Calculated properties

We ran Boltzmann equation in r2SCAN+rVV10 on orthorhombic PbTmBiS4 [Pnma, No. 62] (temperature: 300) and found that its Tr(κL)/3 at room temperature from DFT (r2SCAN) and the Boltzmann transport equation is 1.00 W/m·K, its minimum over directions of the lattice thermal conductivity κl at room temperature from r2SCAN Boltzmann transport is 0.64 W/m·K, its lattice thermal conductivity anisotropy ratio κ_max/κ_min at room temperature (BTE, r2SCAN) is 2.39, its mean fractional phonon linewidth ⟨Γ/ω⟩ at room temperature from vdW-corrected r²SCAN is 4.5 % and its coherence fraction κC/(κP + κC) at room temperature in vdW-corrected r2SCAN is 21 %.
When orthorhombic Na2CdTe2 [Ibam, No. 72] is calculated with r2SCAN+rVV10, the total magnetic moment per atom is 0.0 μB/atom.
When monoclinic OsPTe [P21/c, No. 14] is calculated with DFT (r2SCAN), the E_f is -0.4 eV per atom.
When rhombohedral KGeBr3 [R3c, No. 161] is calculated with evGW0, the calculated energy band gap is 3.2 eV.
When rhombohedral Rb3(CO3)F [R3m, No. 160] is calculated with r2SCAN+rVV10, the calculated energy band gap is 4.1 eV.
We ran DFT (r2SCAN) on LaZnGeH [P3m1] and found that its atomic volume is 18 Å³/atom.
We ran r2SCAN+rVV10 on Rb3Ge2I2Br5 [Fmm2] and found that its crystal density is 4.03 g cm⁻³ and its cohesive energy (E_coh) is 2.98 eV per atom.
We ran DFT (r2SCAN) on Sr2Cu2O5 [Pbam] and found that its crystal density is 5.75 g cm⁻³, its energy relative to competing phases is 55 meV atom⁻¹, its cohesive energy (E_coh) is 4.61 eV per atom and its DOS(EF) is 0.24 per eV per atom.